Calculated properties

crystal & space group & functional & remark & alloy formation enthalpy from the C2/m parent compounds Rb₂BaCd₂Se₄ and Rb₂BaCd₂S₄ [meV atom⁻¹] \\
\hline
Rb2BaCd2Se2S2 & Cm & AM05 & doubtful: it includes the strain energy of another functional's geometry & 1.833 \\
Rb2BaCd2SeS3 & Cm & PBEsol & - & 7.602 \\